Simulation summary

Q: What does r²SCAN give for Ni2Pd7 (Fmmm)?
A: The spin polarization near the Fermi level is -55.57 %.

Task: estimate the WC result for ZrCrAu8 (P4/m) (remark: doubtful).
Answer: spin polarization near the Fermi level 40.55 %

Q: What does r²SCAN give for NiF3 (R-3c) (on the lattice of PdF3) (remark: doubtful)?
A: The spin polarization near the Fermi level is 86.35 %.

Task: estimate the r²SCAN result for Ti2CuPd5 (I4/mmm) (-3.6% equibiaxial strain in (001), other strain components zero).
Answer: spin polarization near the Fermi level 77.74 %, strain energy 53.32 meV atom⁻¹ and average in-plane stress (tensile positive) -18.08 GPa